Computed values

Compound  Symmetry  Theory  Result  observed
C6H4AgN5  P-1  r2SCAN+rVV10 shifted to the HSE06 gap  real part of the refractive index at 589 nm with the electric field 30° off the b axis 1.61; principal refractive index at 589 nm (33° from a) 2.02; refractive index n for 589 nm light polarised at 49° to the c axis 2.17  -
PtCuAgF6  P42nm  r2SCAN shifted to the HSE06 gap  refractive index perpendicular to the c axis at 589 nm 2.90; c-axis refractive index at 589 nm 2.39  -
K2TeSe2  Cmc21  r2SCAN+rVV10 shifted to the HSE06 gap  n (E ∥ a, λ = 589 nm) 3.99; refractive index along the b axis at 589 nm 2.31; c-axis refractive index at 589 nm 3.27  -
C6H8ClNO  P21/c  r2SCAN+rVV10 shifted to the HSE06 gap  principal refractive index at 589 nm (6° from a) 1.61; refractive index at 589 nm nearly normal to the ab plane 1.84; refractive index along the b axis at 589 nm 1.86  -
Cd3O2S  Cc  r2SCAN shifted to the HSE06 gap  c-axis refractive index at 589 nm 2.27; refractive index along a* (λ = 589 nm) 2.36; refractive index along the b axis at 589 nm 2.37  -
Pr2GeBr2  P-3m1  r2SCAN+rVV10 shifted to the HSE06 gap  refractive index perpendicular to the c axis at 589 nm 1.72; c-axis refractive index at 589 nm 3.30  -
C15H15BrO3  P21  r2SCAN+rVV10 shifted to the HSE06 gap  principal refractive index at 589 nm (26° from a) 1.63; refractive index along the b axis at 589 nm 1.74; refractive index n for 589 nm light polarised at 14° to the c axis 1.88  -
Ga4MnZnSe8  P-4  r2SCAN+rVV10 shifted to the HSE06 gap  refractive index perpendicular to the c axis at 589 nm 2.76; c-axis refractive index at 589 nm 2.75  -
Sr2CuSe3O9  P-1  r2SCAN shifted to the HSE06 gap  real part of the refractive index at 589 nm with the electric field 34° off the b axis 1.79; principal refractive index at 589 nm (14° from a) 1.83; refractive index n for 589 nm light polarised at 31° to the c axis 1.86  -
AcHSe  P63/mmc  r2SCAN shifted to the HSE06 gap  refractive index perpendicular to the c axis at 589 nm 2.61; c-axis refractive index at 589 nm 2.60  -
C8H10K2N2Zn  C2/c  r2SCAN+rVV10 shifted to the HSE06 gap  refractive index along the b axis at 589 nm 1.62; refractive index at 589 nm nearly normal to the ab plane 1.64; principal refractive index at 589 nm (8° from a) 1.67  -
ilmenite-type TaLiO3  -  r2SCAN shifted to the HSE06 gap  refractive index perpendicular to the c axis at 589 nm 2.07; c-axis refractive index at 589 nm 1.88  TaLiO3 (R3c): refractive index 2.175 (at 550 nm, in the basal plane, 300 K), refractive index 2.18 (at 630 nm, along c, 298 K)
ReNa5N4  Pmmn  r2SCAN shifted to the HSE06 gap  n (E ∥ a, λ = 589 nm) 2.13; refractive index along the b axis at 589 nm 2.18; c-axis refractive index at 589 nm 2.08  -
Ag2VO8P2  P21/c  r2SCAN+U shifted to the HSE06 gap  refractive index n for 589 nm light polarised at 31° to the c axis 1.82; principal refractive index at 589 nm (40° from a) 1.92; refractive index along the b axis at 589 nm 1.94  -
NaGeAsSe3  P21/m  r2SCAN+rVV10 shifted to the HSE06 gap  refractive index along a* (λ = 589 nm) 3.62; c-axis refractive index at 589 nm 4.52; refractive index along the b axis at 589 nm 5.23  -
Ga2Ir4SrGe4  I-42m  r2SCAN shifted to the HSE06 gap  refractive index perpendicular to the c axis at 589 nm 4.53; c-axis refractive index at 589 nm 4.33  -
SnIn2MgO6  R3  r2SCAN shifted to the HSE06 gap  refractive index perpendicular to the c axis at 589 nm 1.99; c-axis refractive index at 589 nm 1.95  -
C20H13I  R-3  r2SCAN+rVV10 shifted to the HSE06 gap  refractive index perpendicular to the c axis at 589 nm 1.88; c-axis refractive index at 589 nm 2.09  -
Li4ScPu3Se8  R-3m  r2SCAN shifted to the HSE06 gap  refractive index perpendicular to the c axis at 589 nm 3.05; c-axis refractive index at 589 nm 2.68  -
C20H34N4O8  P-1  r2SCAN+rVV10 shifted to the HSE06 gap  refractive index n for 589 nm light polarised at 41° to the c axis 1.54; real part of the refractive index at 589 nm with the electric field 33° off the b axis 1.73; principal refractive index at 589 nm (27° from a) 1.74  -
Ca3As2F  C2/c  r2SCAN shifted to the HSE06 gap  refractive index along the b axis at 589 nm 2.71; refractive index n for 589 nm light polarised at 35° to the c axis 2.77; principal refractive index at 589 nm (45° from a) 3.28  -
OsEr4Br4  C2/c  r2SCAN+rVV10 shifted to the HSE06 gap  refractive index along the b axis at 589 nm 3.13; principal refractive index at 589 nm (22° from a) 3.37; refractive index n for 589 nm light polarised at 21° to the c axis 3.56  -
Sr2Pd3O8  R-3m  r2SCAN shifted to the HSE06 gap  refractive index perpendicular to the c axis at 589 nm 2.61; c-axis refractive index at 589 nm 2.29  -
WCuO4  P-1  r2SCAN shifted to the HSE06 gap  principal refractive index at 589 nm (23° from a) 1.96; refractive index n for 589 nm light polarised at 55° to the c axis 2.09; refractive index n for 589 nm light polarised at 35° to the c axis 2.14  -
AgCuNa4As2  C2/m  r2SCAN shifted to the HSE06 gap  refractive index at 589 nm normal to the ab plane 2.84; refractive index along the b axis at 589 nm 3.01; n (E ∥ a, λ = 589 nm) 4.04  -
K5Te3  I4/m  r2SCAN+rVV10 shifted to the HSE06 gap  refractive index perpendicular to the c axis at 589 nm 2.09; c-axis refractive index at 589 nm 2.59  -
Sr3SiH2  Cmcm  r2SCAN+rVV10 shifted to the HSE06 gap  n (E ∥ a, λ = 589 nm) 2.89; refractive index along the b axis at 589 nm 4.58; c-axis refractive index at 589 nm 2.81  -
Ga2CdTeSe3  P1  r2SCAN+rVV10 shifted to the HSE06 gap  principal refractive index at 589 nm (55° from a) 2.92; real part of the refractive index at 589 nm with the electric field 18° off the b axis 2.95; refractive index n for 589 nm light polarised at 25° to the c axis 3.01  -
AgIO2F2  Cmcm  r2SCAN+rVV10 shifted to the HSE06 gap  n (E ∥ a, λ = 589 nm) 1.88; refractive index along the b axis at 589 nm 1.88; c-axis refractive index at 589 nm 2.02  -
Sn3Co2Te3  R-3  r2SCAN shifted to the HSE06 gap  refractive index perpendicular to the c axis at 589 nm 5.58; c-axis refractive index at 589 nm 5.66  -
Rb2Tc3Se6  C2/c  r2SCAN+rVV10 shifted to the HSE06 gap  n (E ∥ a, λ = 589 nm) 3.60; refractive index along the b axis at 589 nm 3.95; refractive index at 589 nm normal to the ab plane 4.19  -
YAuOSe  Cmme  r2SCAN shifted to the HSE06 gap  n (E ∥ a, λ = 589 nm) 3.49; refractive index along the b axis at 589 nm 4.30; c-axis refractive index at 589 nm 3.01  -